First-principles data

an N vacancy near the interface of SiO2 on GaN(1-100), 6.2 Å into the GaN from interface 1, at a site bonded to 4 Ga / HSE06 (remark: one site in one model; a metastable level; this method missed its lab check) / defect level above the GaN VBM for a change of charge from +3 to +2 with atoms frozen in the initial-state geometry: 1.41 eV / energy gained by relaxing the defect in charge state +2 from the geometry of charge state +3: 0.94 eV / defect level above the GaN VBM for a change of charge from +2 to +3 with atoms frozen in the initial-state geometry: -0.36 eV / energy gained by relaxing the defect in charge state +3 from the geometry of charge state +2: 0.83 eV / ΔQ (+3/+2): 4.1 amu^½ Å